{"formula": "GeSbTeS glass (atomic ratio Ge:Sb:Te:S = 23:20:19:38)", "xc": "r2SCAN+rVV10", "remark": "a learned potential made the glass; this method failed its lab check; its conductivities tend to be low", "κ at 300 K in the Allen-Feldman model [W/(m·K)]": 0.164, "thermal diffusivity coefficient at 300 K [mm²/s]": 0.123}
{"formula": "Si28.3Ti5O66.7 glass", "xc": "r2SCAN+rVV10", "remark": "a learned potential made the glass", "average Z*(O) [e]": -1.70, "average Z*(Si) [e]": 3.35, "average Z*(Ti) [e]": 3.68}
{"formula": "amorphous Sn78Zn15Ga7 oxide", "xc": "r2SCAN+rVV10", "remark": "a learned potential made the glass; this method failed its lab check; its conductivities tend to be low", "κ at 300 K in the Allen-Feldman model [W/(m·K)]": 0.797, "thermal diffusivity coefficient at 300 K [mm²/s]": 0.321}
{"formula": "Nb22.1La9O68.8 glass", "xc": "r2SCAN+rVV10", "remark": "a learned potential made the glass", "minimum thermal conductivity κ_min at 300 K from the Cahill model [W/(m·K)]": 0.82, "Cahill-Pohl lower limit to the thermal conductivity at high T [W/(m·K)]": 0.90, "longitudinal sound velocity [km/s]": 4.70, "v_T [km/s]": 2.37}
{"formula": "InSiTe glass (atomic ratio In:Si:Te = 11:31:58)", "xc": "r2SCAN+rVV10", "remark": "a learned potential made the glass", "dens. [g cm⁻³]": 4.657, "tensile modulus [GPa]": 22.583, "average CN": 2.884, "bond length (mean) [Å]": 2.600, "E_form [eV atom⁻¹]": -0.058}
{"formula": "Al–Si–O–N glass (19.7 at.% Al, 19.7 at.% Si, 43.6 at.% O and 17 at.% N)", "xc": "r2SCAN+rVV10", "remark": "a learned potential made the glass", "dens. [g cm⁻³]": 2.886, "tensile modulus [GPa]": 149.147, "average coordination number of the cations": 4.191, "bond length (mean) [Å]": 1.756, "E_form [eV atom⁻¹]": -2.481}
{"formula": "GeSbTe glass (atomic ratio Ge:Sb:Te = 25:42:33)", "xc": "r2SCAN with HSE06's shift", "remark": "a learned potential made the glass", "RI at 1550 nm": 5.561}
{"formula": "Al–La–O–N glass (26.2 at.% Al, 19 at.% La, 29.1 at.% O and 25.8 at.% N)", "xc": "r2SCAN+rVV10", "remark": "a learned potential made the glass", "mass density ρ_m [g cm⁻³]": 4.81}